Simulation summary

According to HISS, Zn2Si33C35 (space group R3, No. 146) (distant dopant pair) has a theoretical largest energy gap near the Fermi level of 2.062 eV, a net spin magnetic moment per cell of 4 μB and a largest on-site spin moment of 0.316 μB.
At the SG4 level, a Sn atom occupying a Si lattice site (Sn_Si) in CaPd2GeSi (space group I4mm, No. 107) (1/5 substitution) shows a near-Fermi-level density of states (DOS, window half-width ≈ 0.4 eV) of 0.509 states/eV per atom.
At the rMS-RPBEl level, Ga3Al2NP4 (space group Cm) shows a harmonic average of the effective mass of holes over crystal directions of 0.288 m_0.
At the r2SCAN level, a neutral N interstitial (N_i) in NbZn2Al (space group P4/mmm, No. 123) (32-atom simulation cell) shows a greatest distance moved by any host atom of 0.136 Å.
At the r2SCAN+rVV10 level, a neutral Zn vacancy in Zn2Cr3GaSe8 (space group R-3m) (28-atom cell, from the pure elements) (remark: not the ground state; doubtful: it includes the strain energy of another functional's geometry) shows an E_f of 2.65 eV.
According to PBEsol, HfRuSi (space group Pnma, No. 62) has a near-Fermi-level density of states (DOS, window half-width ≈ 0.4 eV) of 0.469 states/eV per atom.
According to r2SCAN+SOC, neutral antisite Ga on the Zn sublattice (Ga_Zn) (4-fold site) in Ca2Zn3Ga4Si (space group P-4m2, No. 115) (30-site supercell, all Δμ = 0 relative to the elemental phases) (remark: doubtful: it includes the strain energy of another functional's geometry) has an E_f of 0.12 eV.
According to r2SCAN, a N atom occupying an O lattice site (N_O) (4-fold site) in perovskite GdNiO3 (space group Pnma, No. 62) (1/24 substitution) (remark: doubtful) has a net spin magnetic moment per cell of 63 μB.